r2SCAN+rVV10 run on Si(001)-2×1 with all other surface sites capped by H, band of the antisymmetric deformation of SiH3 bonded to Si (2 modes per cell) at the reacting site after the step Si2H6(g) → Si2H5* + H* (at the two atoms of one dimer (bare Si and bare Ge)), supercell cross-section 2.4 nm² (remark: the product may have lower forms) finished: position of the band's lowest-lying mode in the harmonic approximation = 934 cm-1, ω_harm (highest mode of the band) = 941 cm-1, harmonic frequency (E ⊥ surface) = 940 cm-1, harmonic IR band position for light polarized parallel to the surface = 934 cm-1
r2SCAN+rVV10 run on low-cristobalite SiO2(101) (single-silanol coverage: 4.9 nm⁻²), band of the antisymmetric C-H stretch of CH3 bonded to N (the 2nd highest in wavenumber of 3 such; 4 modes per cell) at the reacting site after the step O-H* + Hf(NEtMe)4 → O-Hf(NEtMe)3* + HNEtMe, supercell cross-section 1.6 nm² (remark: such values missed their lab check in r2SCAN+rVV10; the product may have lower forms) finished: position of the band's lowest-lying mode in the harmonic approximation = 2981 cm-1, ω_harm (highest mode of the band) = 3070 cm-1